DFT results

Calculations on the reaction Hf-O + H2 → Hf-H + H-O of one molecule with one Hf-O bond in amorphous-phase HfO<sub>2</sub> (at one 2 Å bond picked as typical, with the attacked Hf bonded to 5 O, and the leaving O to 4 Hf at angles of 102°, 108° and 123° to the bond, in the product) with r²SCAN+rVV10 (remark: a learned potential made the glass; other bonds change too; the attacked bond doesn't fully break) yield a separation between the Hf under attack and the departing O of 2.11 Å, a d(Hf–H) between the attacked atom and the attacking atom from the molecule of 1.91 Å, a H(attacking)–H(transferred) distance of 3.21 Å and a distance between the leaving-group oxygen and the transferring hydrogen of 1.01 Å.